DFT results

Calculations on an In atom (bonded to 6 O at 2.08 to 2.38 Å) in InGaZnO₄ in the amorphous phase (melt-quench model no. 2, without defects) with r2SCAN with semicore states (remark: such values missed their lab check, which had only other elements; a learned potential made the glass) yield a ¹¹⁵In quadrupolar coupling constant C_Q of 205 MHz.

Calculations on an In atom (bonded to 6 O; to 5 O without the defect; 2.99 Å from the defect) at interstitial H (charge -1; as H on metal; nearest metals Ga at 1.8 Å, In at 2.1 Å, Zn at 2.6 Å, Zn at 2.7 Å and In at 3.0 Å) in a-InGaZnO (In:Ga:Zn = 2:1:1) with DFT-r2SCAN (remark: such values missed their lab check, which had only other elements; a learned potential made the glass; usually not the lowest form at this charge) yield a ¹¹⁵In quadrupolar coupling constant C_Q of 242 MHz and an electric-field-gradient (EFG) asymmetry η of 0.15.

Calculations on an In atom (bonded to 6 O at 2.14 to 2.28 Å) in amorphous indium-gallium oxide (3:1 In:Ga) (melt-quench model no. 3, without defects) with LAK on r2SCAN geometries (remark: such values missed their lab check, which had only other elements; a learned potential made the glass) yield a ¹¹⁵In quadrupolar coupling constant C_Q of 201 MHz.

Calculations on an In atom (bonded to 5 O; 3.75 Å from the defect) at an O vacancy holding one H (charge -1; as H on metal; the missing O was bonded to 1 In and 2 Ga; nearest metals Ga at 2.0 Å, In at 2.1 Å, Ga at 2.2 Å, Ga at 2.6 Å and Ga at 3.4 Å) in a-InGaZnO (In:Ga:Zn = 2:3:1) with HSE06 on r2SCAN geometries (remark: such values missed their lab check, which had only other elements; a learned potential made the glass; it may ionize in a larger cell; metals trap two of the electrons, and in HSE06 such forms are almost never as stable as charge +1) yield a ¹¹⁵In quadrupolar coupling constant C_Q of 245 MHz.

Calculations on an In atom (bonded to 6 O at 2.15 to 2.27 Å) in a-InGaZnO (In:Ga:Zn = 10:1:1) (melt-quench model no. 1, without defects) with LAK on r2SCAN geometries (remark: such values missed their lab check, which had only other elements; a learned potential made the glass) yield a ¹¹⁵In quadrupolar coupling constant C_Q of 99 MHz.

Calculations on an In atom (bonded to 6 O; 3.81 Å from the defect) at interstitial H (charge -1; as a hydroxyl; nearest metals Zn at 2.4 Å, Zn at 2.5 Å, In at 2.5 Å, In at 2.6 Å and In at 2.7 Å) in amorphous In-Zn oxide (In:Zn = 1:1) with LAK on r2SCAN geometries (remark: such values missed their lab check, which had only other elements; a learned potential made the glass; it may ionize in a larger cell; metals trap two of the electrons, and in HSE06 such forms are almost never as stable as charge +1; includes a lasting rearrangement of the glass) yield a ¹¹⁵In quadrupolar coupling constant C_Q of 226 MHz.

Calculations on an In atom (with a share of the trapped electrons; neighbours O at 2.18, 2.19, 2.20 and 2.23 Å; nearest metal In at 2.86 Å; 1.82 Å from the defect) at an O vacancy (charge 0; the missing O was bonded to 3 In; nearest metals In at 1.8 Å, In at 1.8 Å, In at 2.5 Å, In at 3.4 Å and In at 3.7 Å) in In₂O₃ in the amorphous phase with HSE06 on r2SCAN geometries (remark: such values missed their lab check, which had only other elements; a learned potential made the glass) yield a ¹¹⁵In quadrupolar coupling constant C_Q of 148 MHz and an electric-field-gradient (EFG) asymmetry η of 0.77.

With HSE06 on r2SCAN geometries, we obtain for an In atom (bonded to 6 O at 2.05 to 2.62 Å) in a-InGaZnO (In:Ga:Zn = 3:1:1) (melt-quench model no. 1, without defects) (remark: such values missed their lab check, which had only other elements; a learned potential made the glass) a ¹¹⁵In quadrupolar coupling constant C_Q of 227 MHz.